Simulation summary

The band of the antisymmetric Si-O stretch of O bonded to two Si (one mode per cell) at the reacting site after the step O-SiMe3* + SiH2(NEt2)2 → O-SiH2(NEt2)* + SiMe3(NEt2) (earlier: SiMe3(NMe2) binds at O-H and loses NMe2 as HNMe2) on α-cristobalite SiO₂(101) surface with 4.9 single silanol groups per nm² (computational cell 1.6 nm² in area) was studied in r²SCAN+rVV10 (remark: the product may have lower forms), where its d_avg of the bonds involved in the stretching mode equals 1.620 Å and its bond-projected interatomic force constant in Cartesian coordinates equals 26.4 eV/Å².